Calculated properties

At the DFT (r2SCAN) level, the (1 1 1) surface plane of wolframite-type GaTaO4 shows an E_surf of 1.04 J/m^2. At the DFT (r2SCAN) level, the (1 1 0) surface plane of orthorhombic Re2O7 (Cmc21, #36) (remark: perhaps lowered by a distortion) shows an E_surf of 0.09 J/m^2. At the DFT (r2SCAN) level, the (10-11) surface of YCu3Au2 (R3m) shows an E_surf of 1.34 J/m^2. At the DFT (r2SCAN) level, the (1 1 1) surface plane of orthorhombic Ni2ZnGe3 (C2221, #20) (spin-restricted) shows an E_surf of 1.16 J/m^2. At the DFT (r2SCAN) level, the (1 0 0) surface plane of monoclinic Ag5Pb3Zn8In(AsO4)12 (C2, #5) shows an E_surf of 0.77 J/m^2. According to DFT (PBEsol), the (11-20) surface plane of hexagonal ScCo3B2 (P6/mmm, #191) (spin-restricted) has an E_surf of 2.94 J/m^2. According to DFT (r2SCAN), the (101) surface of RbNb3Mo2O14 (Imm2) (remark: perhaps lowered by a distortion) has an E_surf of 0.65 J/m^2. At the DFT (r2SCAN) level, the (2 1 0) surface plane of orthorhombic AuAl (Pnma, #62) shows an E_surf of 1.09 J/m^2. At the DFT (r2SCAN) level, the (20-1) surface of K17CuC18O18N18 (C2) shows an E_surf of 0.31 J/m^2. At the r2SCAN+rVV10 level, the (011) surface of Ra3SnSi3Se (Cc) shows an E_surf of 0.69 J/m^2. According to DFT (r2SCAN), the (10-12) surface of Mg3Pt5B (P63/mcm) (remark: perhaps lowered by a distortion) has an E_surf of 1.08 J/m^2. According to DFT (r2SCAN), the (0 1 0) surface plane of orthorhombic SrNb2Se4 (P212121, #19) has an E_surf of 0.75 J/m^2. According to DFT (r2SCAN), the (1 0 0) surface plane of cubic UCo15Ga16 (Fm-3m, #225) has an E_surf of 1.43 J/m^2. According to r2SCAN+rVV10, the (0 0 1) surface plane of monoclinic Cs2SnSe3 (C2/m, #12) has an E_surf of 0.24 J/m^2. According to DFT (r2SCAN), the (1 0 0) surface plane of orthorhombic Al5Ge (Cmmm, #65) has an E_surf of 0.85 J/m^2. According to r2SCAN+rVV10, the (0001) surface of Na2Hf6Ga3N4 (P3m1) has an E_surf of 0.38 J/m^2. At the DFT (r2SCAN) level, the (101) surface of BaNd2CuO5 (P4/mbm) shows an E_surf of 1.10 J/m^2. At the r2SCAN+rVV10 level, the (2-1-13) surface plane of rhombohedral Li6Bi7Te14 (R-3, #148) shows an E_surf of 0.41 J/m^2. According to DFT (r2SCAN), the (0001) surface plane of hexagonal Mo5N3 (P63/mmc, #194) has an E_surf of 2.39 J/m^2. At the DFT (r2SCAN) level, the (0 1 0) surface plane of orthorhombic La2Pb5Sn3 (Cmmm, #65) shows an E_surf of 0.25 J/m^2. According to DFT (r2SCAN), the (1 1 0) surface plane of monoclinic CuSi2N3 (Cc, #9) (remark: may be polar) has an E_surf of 2.19 J/m^2. At the DFT (r2SCAN) level, the (1 0 3) surface plane of orthorhombic LuSc2Ge3 (Cmcm, #63) shows an E_surf of 1.09 J/m^2. According to r2SCAN+rVV10, the (1 0 0) surface plane of tetragonal Sr4As2Te (I-42d, #122) (remark: may be polar) has an E_surf of 0.91 J/m^2. At the r2SCAN+rVV10 level, the (10-13) surface plane of trigonal KLa3In2Te3 (P3m1, #156) shows an E_surf of 0.61 J/m^2.